DFT results

compound  space group  system  theory  result
Ba2AlSnS5  Cmc21, No. 36  -  r2SCAN+rVV10  occupation n_5p per Ba atom 6.0; band center ε_5p − E_F of occupied Ba states -12.95 eV; occupation n_3p per Al atom 1.6; occupation n_5s per Sn atom 1.5; band center ε_5s − E_F of occupied Sn states -6.53 eV; occupation n_5p per Sn atom 1.8
C16H14N2O  P21/m  -  r2SCAN+rVV10  electron effective mass m* 5.40 mₑ
PdZrF6  R-3  -  r2SCAN meta-GGA  modulus of rigidity 16.1 GPa; Young's modulus E 33.1 GPa; Poisson's ratio 0.03; density 4.20 g/cm^3; inverse volume compressibility 8.0 GPa; Ranganathan–Ostoja-Starzewski anisotropy index 7.0
KTl3(SeO3)2  C2/m, No. 12  -  r2SCAN meta-GGA  electron DOS effective mass 2.0 mₑ; CB effective density of states at 300 K 7.2e+19 cm⁻³; energy offset of the second conduction band from the first 0.18 eV; hole effective mass 1.5 mₑ; hole DOS effective mass 2.1 mₑ; effective density of states in the valence band at 300 K 7.8e+19 cm⁻³
La3PtCu2In3  P-62m  -  r2SCAN meta-GGA  imaginary dielectric function ε_2 (interband only) at 0.5 eV 63; imaginary dielectric function ε_2 (interband only) at 0.75 eV 36; imaginary dielectric function ε_2 (interband only) at 1 eV 33; imaginary dielectric function ε_2 (interband only) at 1.25 eV 23; imaginary dielectric function ε_2 (interband only) at 1.5 eV 23; imaginary dielectric function ε_2 (interband only) at 2 eV 22
HfGa12  Im-3, No. 204  -  r2SCAN meta-GGA  ⟨q_Bader⟩(Hf) 1.20 e; ⟨q_Bader⟩(Ga) -0.10 e
In2SnTe  I-42d, No. 122  -  GW (G0W0 from HSE06)  calculated min. direct gap 0.35 eV; VBM quasiparticle weight Z 0.74; QP weight at the CBM 0.76
Mg2Co3  C2/m, No. 12  -  r2SCAN meta-GGA  average volume per atom 13.8 Å³ per atom
Zr2TiPdN  P4/mmm  -  r2SCAN meta-GGA  L* 75; color coordinate a* 2; CIELAB b* (+ yellow, − blue) -1; C*_ab 2
C16H16Au2Cl4CuN10  C2/m, No. 12  -  r2SCAN+rVV10  occupation n_2p per N atom 3.6; centre of gravity of the occupied N 2p states with respect to the top of the valence band -3.21 eV; occupation n_1s per H atom 0.6; centre of gravity of the occupied H 1s states with respect to the top of the valence band -5.17 eV; occupation n_3p per Cl atom 5.4; centre of gravity of the occupied Cl 3p states with respect to the top of the valence band -1.69 eV
Y2Al3  Immm, No. 71  -  r2SCAN meta-GGA  spectral extent of optical hyperbolicity 0.00 eV; average interband dielectric loss factor ε″ over the 800–2500 nm band 23
TiNbGeC  P-6m2, No. 187  -  r2SCAN meta-GGA  modulus of rigidity 71.7 GPa; Young's modulus E 190 GPa; Poisson's ratio 0.33; density 6.79 g/cm^3; inverse volume compressibility 184 GPa; Ranganathan–Ostoja-Starzewski anisotropy index 1.7
TeS2  P-3m1, No. 164  -  r2SCAN+rVV10  occupation n_5s per Te atom 2.0; centre of gravity of the occupied Te 5s states with respect to the top of the valence band -11.30 eV; occupation n_5p per Te atom 3.0; occupation n_3p per S atom 4.5; centre of gravity of the occupied S 3p states with respect to the top of the valence band -2.76 eV
LaNi2Sn  Pmma, No. 51  -  r2SCAN meta-GGA  real part of the dielectric function at 633 nm -0.33; imaginary relative permittivity (2nk) at 633 nm 16
NaBi2Sb3O11  Pn-3  -  HSE06 hybrid DFT  calculated min. direct gap 4.29 eV; calculated band-gap energy (incl. SOC) 4.14 eV; calculated E_g^dir (with SOC) 4.14 eV
C24H18N6  P-1, No. 2  -  r2SCAN+rVV10  average Bader volume of C 9.4 Å³; average Bader volume of H 6.4 Å³; average Bader volume of N 17.4 Å³
C14H8N2  P21/c, No. 14  -  r2SCAN+rVV10 shifted to the HSE06 gap  index of refraction at 589 nm along a principal axis tilted 34° from a 1.56; principal refractive index at 589 nm (axis inclined 29° to c) 2.06; index of refraction along b at a wavelength of 589 nm 2.55
Mo2IrB2  P4/mbm, No. 127  Mössbauer hyperfine parameters of 193Ir  r2SCAN meta-GGA  Ir Mössbauer shift δ (w.r.t. Ir metal) 0.90 mm/s
RbFeS2  Immm, No. 71  -  r2SCAN+rVV10  first-order pressure coefficient of the electronic gap -21.1 meV/GPa; calculated derivative of the band gap with respect to ln V 0.41 eV; calculated rate of change of the minimum vertical gap with the natural logarithm of volume 0.51 eV; logarithmic volume derivative of the magnetic moment 0.22; inverse volume compressibility 19.3 GPa
Sr2Zn2Ga  C2/m, No. 12  -  r2SCAN meta-GGA  Sr 4d projected DOS at the Fermi level (states/eV per Sr atom) 0.64; Zn 3d projected DOS at the Fermi level (states/eV per Zn atom) 0.009; Ga 4s projected DOS at the Fermi level (states/eV per Ga atom) 0.025; Ga 4p projected DOS at the Fermi level (states/eV per Ga atom) 0.81
SrAu6Ga2  C2/m, No. 12  -  r2SCAN meta-GGA  ⟨q_Bader⟩(Sr) 1.50 e; ⟨q_Bader⟩(Au) -0.44 e; ⟨q_Bader⟩(Ga) 0.56 e
NaPuCl5  C2/c  -  HSE06 hybrid DFT  calculated min. direct gap 2.38 eV
ZrCl4  P2/c, No. 13  -  r2SCAN with spin–orbit coupling  hole-band spin splitting 0.00 meV; linear spin-splitting coefficient for holes 0.00 eV Å; magnitude of the conduction-band spin splitting 0.00 meV; spin-splitting parameter α of the conduction band 0.00 eV Å
Cs2KU2O7  Cmcm  -  r2SCAN+U  formation energy per atom -2.93 eV/atom
Sc3Co2RuSn3  P-62m, No. 189  -  r2SCAN meta-GGA  formation energy per atom -0.47 eV/atom
NiAsO3  P1  -  HSE06 hybrid DFT  highest Ni on-site moment magnitude within atom-centered spheres 1.72 μB
Sr3Mg7Zn2  R-3m, No. 166  -  r2SCAN meta-GGA  occupation n_3d per Zn atom 10; band center ε_3d − E_F of occupied Zn states -7.41 eV
Cs3Sr2PaO6  C2/m, No. 12  -  r2SCAN meta-GGA  electron effective mass at 2° from the a axis 0.47 mₑ; electron mass parallel to the b-axis 0.60 mₑ; m_e* (2° from c*) 1.9 mₑ
FrCuScF6  Imma, No. 74  -  r2SCAN meta-GGA  average Bader volume of Fr 42.5 Å³; average Bader volume of Cu 8.7 Å³; average Bader volume of Sc 8.1 Å³; average Bader volume of F 15.2 Å³
C8H10MnN4O6  P21/c, No. 14  -  r2SCAN+rVV10  electron effective mass m* 5.80 mₑ
LaVF5  C2/c  -  HSE06 hybrid DFT  highest V on-site moment magnitude within atom-centered spheres 2.25 μB
C15H18O4S  P-1  -  r2SCAN+rVV10  convex hull distance ΔE_hull 178 meV/atom; cohesive energy 4.77 eV/atom; density 1.44 g/cm^3